DFT results

Within B2GP-PLYP-D3(BJ)//ωB97X-D3(BJ), the gas-phase dissociative ionization e⁻ + Cr(CO)5(SMe2) → Cr(CO)4(SMe2) + CO⁺ + 2 e⁻ (remark: not checked against measurements) is found to have a thermochemical threshold energy at 0 K of 15.79 eV.
Within DD-RSH-CAM, Li on the In site in ordered In0.5Al0.5P (space group P-4m2, no. 115) (remark: may be too deep) is found to have an emission width at 300 K (electron capture at charge -1) of 0.27 eV.
Within PBEsol ΔSCF on r2SCAN+rVV10 geometries, a surface In atom (bonded to 3 P, and to C of the adsorbate; level with the adsorbate-free surface's top heavy atom) beside the adsorbed product of the step InMe3 → InMe2* + Me* on bare (110) face of InP (at a coverage of 0.68/nm²) (remark: its lab check passed, but had no case like this; its calibration, in a metal, may not carry over; the product may have lower forms) is found to have a core-level In 3d5/2 binding energy (from the vacuum level of the adsorbate-free surface, calibrated to one measured line) of 448.78 eV.
Within LC-ωPBE-D3(BJ)/SMD//B3LYP-D4, the cleavage of the Ti–O bond by aqueous OH⁻ in the Ti(OH)3-OTi(OH)3 cluster model of TiO2 (4 additional explicit water molecules, 1 M etchant, hydrolysis) (remark: this method missed its lab check; the metal has fewer neighbors than in many solids, so may react far more easily than its film; the metal may hold too few waters; ωB97M-V's barriers on metals are below measured ones; forms with a further bridge, which can be much lower, were left out) is found to have a Gibbs energy barrier at 25 °C (largest rise from the reactants or any minimum reached first) of 38.0 kJ/mol and a log10 of the Eyring rate per bond in s⁻¹ (25 °C, 1 mol/L of etchant) of 6.1.
Co on the Y site in cubic Y2O3 (space group Ia-3, no. 206) (6-fold O-coordinated Y site, mean distance 2.28 Å, total magnetic moment 6 μB for q = +2 and 5 μB for q = +1, metastable configuration for q = +1) was studied in HSE06 + one-dimensional multiphonon theory (remark: the same atoms are lower as another defect; the spin is unsure; a lower electronic state was found; the carrier changes its orbital on the way; the host also self-traps holes; from an extrapolated curve; such values missed their lab check badly, and real capture can be far faster), where its direct multiphonon capture cross-section at 300 K (hole capture at charge +1) equals 1.6e-19 cm², its direct multiphonon capture cross-section at 150 K (hole capture at charge +1) equals 9.1e-21 cm², its direct multiphonon capture cross-section at 450 K (hole capture at charge +1) equals 6e-19 cm², its direct multiphonon capture coefficient at 300 K (hole capture at charge +1) equals 1.1e-12 cm³/s and its activation energy of the capture cross-section near 300 K (hole capture at charge +1) equals 0.09 eV.
Within HSE06, the F-Y pair (F_O–Y_Ge) in alpha-quartz GeO2 (charge -1, spin 1/2, about C1 symmetry, nucleus: F with 1 Y at 2.16 Å and 1 Ge at 2.17 Å, part of the defect, 2.17 Å from the atom with the most spin) (remark: this charge is never the stable one; in a test radical the isotropic part was over 25% off the all-electron value) is found to have a principal ¹⁹F hyperfine value (smallest in size) of 380 MHz, a principal ¹⁹F hyperfine value (middle in size) of 384 MHz, a principal ¹⁹F hyperfine value (largest in size) of 1024 MHz and a core-polarization part of the isotropic ¹⁹F hyperfine coupling of -142 MHz.
The (0 1 -1 11) surface of Ti (space group P63/mmc) (unreconstructed, vicinal to (0001)) was studied in RPBE on rescaled PBEsol geometries (remark: not checked against measurements), where its work function equals 3.92 eV.
Within r2SCAN+rVV10, a short-circuited capacitor of tetragonal P42/nmc HfO2(100) with N-terminated TiN(111) electrodes (8 cation planes thick, clamped to the polar phase's lattice, pseudocubic indices, fourfold axis in the plane along the polar phase's long axis, rock-salt TiN strained to fit the film, abrupt single-domain model, at the narrower of its two interfaces) (remark: not checked against measurements; an electrode reconstructed; the film reconstructed here) is found to have an areal density of contacts from the film's Hf to the electrode's Ti of 14.0 per nm², a shortest length of contacts from the film's Hf to the electrode's Ti of 2.96 Å and a mean length of contacts from the film's Hf to the electrode's Ti of 3.46 Å.
An O atom (bonded to 4 In; 2.53 Å from the defect) at an O vacancy with one H 3.4 Å away (charge -1; as H on metal; the missing O was bonded to 2 In, 1 Ga and 1 Zn; the metals nearest to the vacant site are In at 1.9 Å, In at 1.9 Å, In at 2.5 Å, Zn at 2.5 Å and Ga at 3.3 Å) in a-InGaZnO (In:Ga:Zn = 3:1:1) was studied in r2SCAN (remark: not checked against measurements; a learned potential made the glass; metals trap two of the electrons, and in HSE06 such forms are almost never as stable as charge +1; without the cell's charged background, about 0.2 eV higher per unit of positive charge; with the core hole its sign may differ), where its initial-state O 1s binding-energy shift (relative to its element's mean in the defect-free film) equals 0.09 eV and its initial-state O 1s binding-energy shift (relative to the same atom without the defect) equals 0.20 eV.
the elementary step chd* → cyclo[CH2CHCHCHCHCH]* + H* on Mo(110) with coadsorbed (CH3)3CN at 2.9 per nm² (1.75 nm² cell, chd: 1,3-cyclohexadiene) was studied in RPBE//rev-vdW-DF2 (remark: the clean surface's cell may differ in width), where its energy of the transition state less that on the clean surface, both relative to the gas equals 2.41 eV.
the reaction Ru(CO)4* → Ru(CO)3* + CO* on Ru/Si-terminated CsCl-type RuSi(110) precovered with 10.3 H per nm² (surface cell area 0.97 nm²) was studied in optB88-vdW//rev-vdW-DF2 (remark: the same calculation in rev-vdW-DF2 missed its lab check on clean surfaces' barriers; the layer rearranges into a higher form than its reference, and a lower one may exist; it may split as it lands; only an estimate, as no saddle converged), where its activation barrier from the adsorbed reactant equals 0.23 eV.
Within PBEsol on HSE06 geometries, the B-Si pair (B_C–Si_C) in diamond (C) (charge 0, spin 1/2, about C3v symmetry, nucleus: Si with 3 C at 1.73 Å and 1 B at 1.83 Å, part of the defect, 1.83 Å from the atom with the most spin) (remark: the isotropic part lacks core polarization) is found to have an isotropic ²⁹Si hyperfine coupling a of -115 MHz and an axial ²⁹Si hyperfine coupling b (A∥ = a + 2b) of -40.9 MHz.
A Ta interstitial in ordered ZnSe0.25S0.75 (space group P-43m, no. 215) (alloy with an ordered atomic arrangement) was studied in r2SCAN with HSE06 band edges (remark: a lower state may be missing; spin-orbit coupling matters here, and is left out; less sure for a partly filled d or f shell; the host's gap may be too narrow), where its transition level above valence band (+2/+1) equals 2.06 eV, its transition level below conduction band (+2/+1) equals 0.97 eV, its transition level above valence band (+1/-1) equals 2.48 eV and its transition level below conduction band (+1/-1) equals 0.56 eV.
the aqueous cleavage of the Si-O bond of Si(OH)3-OC(O)CH3 (a cluster model of deposited SiO2) by HF with H3O⁺ (3 extra explicit H2O, [preassociated etchant] = 1 M, associative mechanism) was studied in r2SCAN-D4/SMD//B3LYP-D4 (remark: this method missed its lab check), where its Gibbs energy barrier at 25 °C (largest rise from the reactants or any minimum reached first) equals 44.0 kJ/mol and its log10 of the Eyring rate per bond in s⁻¹ (25 °C, 1 mol/L of preassociated etchant) equals 5.1.
The reaction CH3* → CH2* + H* (decomposition of an adsorbed fragment; the group's H moves to a surface N atom that is three or more bonds from its site, and its C atom bonds to a surface In atom that is two bonds from its site) at two bonded surface atoms (In-CH3 and N-H) on otherwise bare InN(10-10) (1.61 nm² surface cell) was studied in RPBE//r2SCAN+rVV10 (remark: r2SCAN+rVV10 missed its lab check on barriers; its electronic state is in doubt; the path was followed in a higher electronic state), where its activation barrier equals 1.32 eV and its reverse barrier equals 1.08 eV.
Within r2SCAN+rVV10, the reaction O-H* + Si2Cl6 → O-Si(SiCl3)Cl2* + HCl (first ligand exchange; SiCl3 = trichlorosilyl) on (0001)-oriented beta-Si3N4 with surface concentrations of 6.0 OH/nm2 and 6.0 NH/nm2 (1.50 nm² supercell) (remark: not checked against measurements) is found to have a reaction energy (from the separated reactants to the separated products) of -0.48 eV.